formula, space group, system, theory, remark, result
tetragonal intermetallic Ta2Ir12AlGa, #139, -, r2SCAN meta-GGA, doubtful: it includes the strain energy of another functional's geometry, formation energy -0.52 eV/atom
tetragonal Fe4TiSi3 (iron titanium silicide), #123, -1% (001) biaxial strain, r2SCAN meta-GGA, -, cell parameter a 3.887 angstrom; unit-cell parameter c 5.588 angstrom; volumetric mass density 6.991 g/cm³; ⟨d_NN⟩ 2.378 angstrom; minimum distance from Ti to its nearest neighbors 2.426 angstrom; longest Ti bond length in the first coordination shell 2.426 angstrom
ZrSn3S7Te, P3m1, -, HSE06 hybrid DFT, doubtful: it includes the strain energy of another functional's geometry, formation energy -0.66 eV/atom
Sr8Ir4CoPt3, R3m, -, DFT (PBEsol), -, electronic DOS in a window of about ±0.4 eV centered on the Fermi energy 0.747 states/eV per atom; spin polarisation near the Fermi level -18.52 %; highest spin moment of any atom 1.466 μ_B
tetragonal intermetallic Ti5WMn4, #123, P = 8 GPa, r2SCAN meta-GGA, -, electronic DOS in a window of about ±0.2 eV centered on the Fermi energy 1.042 states/eV per atom
orthorhombic Hf3ZrO8 (hafnium zirconium oxide), #38, +1% (001) biaxial strain, evGW0@r²SCAN, -, computed band-gap energy 6.21 eV
orthorhombic Sn4CuZnZrHf, #25, -, MACE-MPA-0 (machine-learned potential), -, formation energy -0.24 eV/atom
InSb4Se7, P-3m1, on the lattice of InSb4Te7, HSE06 hybrid DFT, -, electronic DOS in a window of about ±0.4 eV centered on the Fermi energy 0.220 states/eV per atom
tetragonal intermetallic AlGaSnBi2, #131, -, PBEsol+D3(BJ), -, computed band-gap energy 0.00 eV
monoclinic PbCd3S4 (lead cadmium sulfide), #6, -, TM, doubtful: it relaxed to a cell whose proportions differ from the given one's by over 8%, formation energy -0.52 eV/atom
rhombohedral intermetallic Mo6Al7, #166, "under uniaxial strain of +2% in the [0001] direction, other dimensions fixed", r2SCAN meta-GGA, -, "electronic DOS in a window of about ±0.4 eV centered on the Fermi energy 0.553 states/eV per atom; strain energy 6.627 meV atom⁻¹; σ (uniaxial, tension positive) 7.099 GPa"
tetragonal La2Ir3AlSi4 (lanthanum iridium aluminum silicide), #115, P = 1.5 GPa, BEEF-vdW, -, electronic DOS in a window of about ±0.2 eV centered on the Fermi energy 0.656 states/eV per atom